{"formula": "C4TeS5", "sg": "Pc, No. 7", "case": "at 2 GPa", "xc": "r²SCAN+D3(BJ)-ATM+SOC", "atomic volume [Å3/atom]": 18.3}
{"formula": "In2Al2NAs3", "sg": "Pmm2, No. 25", "case": "+2% uniaxial strain along [001]", "xc": "DFT (PBEsol)", "atomic volume [Å3/atom]": 21.7}
{"formula": "CH3F2NOS", "sg": "P-1, No. 2", "case": "+1% biaxial strain in the (100) plane", "xc": "r²SCAN+D4", "atomic volume [Å3/atom]": 11.3}
{"formula": "Sr2PbB3P3O15", "sg": "C2, No. 5", "xc": "PET-OMat-S (machine-learned potential)", "atomic volume [Å3/atom]": 12.1}